- α-aluminium oxide (space group R3̄c), C_Al-Ge_Al pair, charge -1, spin 1/2, about C3 symmetry, nucleus: Al with 6 O at 1.84 to 2.00 Å, 4.4 Å from the atom with the most spin, mean of 3 alike: PBEsol on HSE06 geometries (remark: this charge is never the stable one) quadrupole coupling eQVzz/h of ²⁷Al 3.09 MHz, net spin on the atom (in its Voronoi cell) 0.003 electrons
- wurtzite aluminum nitride, Ge_Al-Hf_Al pair, charge -1, spin 1/2, about Cs symmetry, nucleus: Al with 4 N at 1.88 to 1.90 Å, 5.3 Å from the atom with the most spin, mean of 2 alike: r2SCAN on HSE06 geometries quadrupole coupling eQVzz/h of ²⁷Al 1.54 MHz, net spin on the atom (in its Voronoi cell) 0.004 electrons